DFT results

With r²SCAN+rVV10, we obtain for perovskite BaZrO3:(La,K) with 1 La and 1 K on the Ba sublattice, 8 formula units (lowest-energy configuration found, relaxed to zero stress, space group P-4m2) (remark: not checked against measurements) an O contribution to the valence band maximum of 0.98, a normalized projection of the CBM onto Zr atoms of 0.85, a normalized projection of the CBM onto O atoms of 0.07 and a normalized projection of the CBM onto Ba atoms of 0.05.
With r²SCAN+rVV10, we obtain for a rutile-type TiO2–HfO2 superlattice with (100) interfaces (sublayers of 7 and 1 cation planes, respectively, stress-free P2/m structure) (remark: not checked against measurements; the rutile cell can't hold a distortion that may lower it) an O contribution to the valence band maximum of 0.98 and a normalized projection of the CBM onto Ti atoms of 0.95.
With r²SCAN+rVV10, we obtain for a perovskite cell of 8 PbTiO3 units with 2 of its titanium atoms replaced by zirconium (stress-free P4mm structure, one SQS configuration) (remark: not checked against measurements; functionals give different forms of the perovskite cell) an O contribution to the valence band maximum of 0.67, a Pb contribution to the valence band maximum of 0.32, a normalized projection of the CBM onto Ti atoms of 0.89 and a normalized projection of the CBM onto Zr atoms of 0.07.
With r²SCAN+rVV10, we obtain for a rutile TiO2 supercell of 8 formula units with 1 Ti replaced by Zn and another 1 Zn added interstitially (lowest in energy of the arrangements tried, cell shape and volume relaxed, space group P1) (remark: not checked against measurements; functionals give different forms of the rutile cell) an O contribution to the valence band maximum of 0.85, a Zn contribution to the valence band maximum of 0.11, a normalized projection of the CBM onto Ti atoms of 0.93 and a normalized projection of the CBM onto O atoms of 0.06.
Calculations on a perovskite cell of 8 BaZrO3 units with 1 of its zirconium atoms replaced by silicon (zero stress, space group Cm) with r²SCAN+rVV10 (remark: not checked against measurements; its symmetry isn't settled) yield an O contribution to the valence band maximum of 0.99, a normalized projection of the CBM onto Zr atoms of 0.88, a normalized projection of the CBM onto Ba atoms of 0.07 and a normalized projection of the CBM onto O atoms of 0.06.
Calculations on a SrTiO3/SrHfO3 superlattice (perovskite structure, (001) orientation) (1/3 cation-layer stacking, stress-free Pc structure) with r²SCAN+rVV10 (remark: not checked against measurements) yield an O contribution to the valence band maximum of 0.96, a normalized projection of the CBM onto Ti atoms of 0.85 and a normalized projection of the CBM onto O atoms of 0.12.